crystal; space group; expt.; method; remark; heat of formation [eV/atom]
Ni2AgCuSn4; P2/m; -; DFT (PBE); doubtful: it includes the strain energy of another functional's geometry; -0.1
Bi2TiAlO6; Fm-3m; -; SevenNet-0 (machine-learned potential); -; -2.0
HfNbCN; P-6m2; -; DFT (PBEsol); -; -1.0
BaZrS3; P63/mmc; -; DFT (PBEsol); doubtful: it includes the strain energy of another functional's geometry; -1.8
Ni2Zn3Si; Fd-3m; -; DFT (PBE); -; -0.3
Ba2NbTiO6; P4/mmm; -; revPBE; -; -3.0
ZnHfP2; R3m; -; LAK; -; -0.6
NbGe2; I4/mmm; NbGe2 (P6222): formation enthalpy = -20.8 kcal/mol (298 K); DFT (PBE); -; -0.3